Simulation summary

compound, system, functional, result
an isolated pair of neutral Xe and La atoms, "lowest electronic state found, spin-unrestricted", scalar-relativistic r2SCAN, expectation value of S² at a separation of 1.4 Å 8.76; expectation value of S² at a separation of 1.5 Å 8.76; expectation value of S² at a separation of 1.6 Å 3.77; expectation value of S² at a separation of 1.8 Å 0.76; expectation value of S² at a separation of 2 Å 0.76; expectation value of S² at a separation of 2.2 Å 0.77
an isolated pair of neutral Al and In atoms, "lowest electronic state found, spin-unrestricted", scalar-relativistic r2SCAN, expectation value of S² at a separation of 0.2 Å 2.01; expectation value of S² at a separation of 0.25 Å 2.01; expectation value of S² at a separation of 0.3 Å 2.00; expectation value of S² at a separation of 0.35 Å 0.00; expectation value of S² at a separation of 0.4 Å 0.00; expectation value of S² at a separation of 0.45 Å 0.00
neutral Si atom interacting with a neutral P atom in vacuum, "lowest electronic state found, unrestricted calculation", scalar-relativistic r2SCAN, expectation value of S² at a separation of 0.125 Å 0.75; expectation value of S² at a separation of 0.15 Å 0.75; expectation value of S² at a separation of 0.2 Å 0.75; expectation value of S² at a separation of 0.25 Å 0.75; expectation value of S² at a separation of 0.3 Å 1.36; expectation value of S² at a separation of 0.35 Å 3.76
an isolated pair of neutral Be and Pb atoms, "lowest electronic state found, spin-unrestricted", scalar-relativistic r2SCAN, expectation value of S² at a separation of 0.15 Å 0.00; expectation value of S² at a separation of 0.2 Å 0.00; expectation value of S² at a separation of 0.25 Å 0.00; expectation value of S² at a separation of 0.3 Å 0.00; expectation value of S² at a separation of 0.35 Å 0.00; expectation value of S² at a separation of 0.4 Å 0.00
neutral Ni atom interacting with a neutral Rb atom in vacuum, "lowest electronic state found, unrestricted calculation", scalar-relativistic r2SCAN, expectation value of S² at a separation of 0.25 Å 0.76; expectation value of S² at a separation of 0.3 Å 0.76; expectation value of S² at a separation of 0.35 Å 0.76; expectation value of S² at a separation of 0.4 Å 3.76; expectation value of S² at a separation of 0.45 Å 3.75; expectation value of S² at a separation of 0.5 Å 0.77
neutral K atom interacting with a neutral Tl atom in vacuum, "lowest electronic state found, unrestricted calculation", scalar-relativistic r2SCAN, expectation value of S² at a separation of 2.2 Å 2.01; expectation value of S² at a separation of 2.4 Å 2.01; expectation value of S² at a separation of 2.6 Å 2.01; expectation value of S² at a separation of 2.8 Å 2.01; expectation value of S² at a separation of 3 Å 2.01
neutral Zn atom interacting with a neutral La atom in vacuum, "lowest electronic state found, unrestricted calculation", scalar-relativistic r2SCAN, expectation value of S² at a separation of 0.7 Å 3.76; expectation value of S² at a separation of 0.8 Å 3.79; expectation value of S² at a separation of 0.9 Å 0.77; expectation value of S² at a separation of 1 Å 0.77; expectation value of S² at a separation of 1.1 Å 0.77; expectation value of S² at a separation of 1.2 Å 0.77
neutral Ag atom interacting with a neutral In atom in vacuum, "lowest electronic state found, unrestricted calculation", scalar-relativistic r2SCAN, expectation value of S² at a separation of 0.35 Å 6.03; expectation value of S² at a separation of 0.4 Å 2.01; expectation value of S² at a separation of 0.45 Å 0.00; expectation value of S² at a separation of 0.5 Å 12.01; expectation value of S² at a separation of 0.6 Å 1.02; expectation value of S² at a separation of 0.7 Å 2.01
neutral Ne atom interacting with a neutral K atom in vacuum, "lowest electronic state found, unrestricted calculation", scalar-relativistic r2SCAN, expectation value of S² at a separation of 2.6 Å 0.75; expectation value of S² at a separation of 2.8 Å 0.75; expectation value of S² at a separation of 3 Å 0.75
neutral C atom interacting with a neutral Cs atom in vacuum, "lowest electronic state found, unrestricted calculation", scalar-relativistic r2SCAN, expectation value of S² at a separation of 1 Å 0.76; expectation value of S² at a separation of 1.1 Å 0.76; expectation value of S² at a separation of 1.2 Å 0.76; expectation value of S² at a separation of 1.3 Å 0.76; expectation value of S² at a separation of 1.4 Å 0.76; expectation value of S² at a separation of 1.5 Å 0.76
neutral Te atom interacting with a neutral Re atom in vacuum, "lowest electronic state found, unrestricted calculation", scalar-relativistic r2SCAN, expectation value of S² at a separation of 1.5 Å 0.76; expectation value of S² at a separation of 1.6 Å 0.76; expectation value of S² at a separation of 1.8 Å 0.76; expectation value of S² at a separation of 2 Å 8.78; expectation value of S² at a separation of 2.2 Å 8.79; expectation value of S² at a separation of 2.4 Å 8.81
an isolated pair of neutral Y and Ir atoms, "lowest electronic state found, spin-unrestricted", scalar-relativistic r2SCAN, expectation value of S² at a separation of 1.4 Å 0.00; expectation value of S² at a separation of 1.5 Å 0.00; expectation value of S² at a separation of 1.6 Å 0.00; expectation value of S² at a separation of 1.8 Å 0.00; expectation value of S² at a separation of 2 Å 0.00
neutral Rh atom interacting with a neutral Ba atom in vacuum, "lowest electronic state found, unrestricted calculation", scalar-relativistic r2SCAN, expectation value of S² at a separation of 1.4 Å 0.75; expectation value of S² at a separation of 1.5 Å 0.75; expectation value of S² at a separation of 1.6 Å 0.75; expectation value of S² at a separation of 1.8 Å 0.75; expectation value of S² at a separation of 2 Å 0.75; expectation value of S² at a separation of 2.2 Å 0.75
an isolated pair of neutral B and Mn atoms, "lowest electronic state found, spin-unrestricted", scalar-relativistic r2SCAN, expectation value of S² at a separation of 0.1 Å 0.00; expectation value of S² at a separation of 0.125 Å 0.00; expectation value of S² at a separation of 0.15 Å 0.00; expectation value of S² at a separation of 0.2 Å 0.00; expectation value of S² at a separation of 0.25 Å 0.00; expectation value of S² at a separation of 0.3 Å 0.00
an isolated pair of neutral Mo and Ir atoms, "lowest electronic state found, spin-unrestricted", scalar-relativistic r2SCAN, expectation value of S² at a separation of 0.35 Å 1.76; expectation value of S² at a separation of 0.4 Å 0.97; expectation value of S² at a separation of 0.45 Å 3.77; expectation value of S² at a separation of 0.5 Å 8.75; expectation value of S² at a separation of 0.6 Å 8.75; expectation value of S² at a separation of 0.7 Å 8.75
neutral Ca atom interacting with a neutral Nb atom in vacuum, "lowest electronic state found, unrestricted calculation", scalar-relativistic r2SCAN, expectation value of S² at a separation of 2 Å 8.94; expectation value of S² at a separation of 2.2 Å 9.17; expectation value of S² at a separation of 2.4 Å 9.27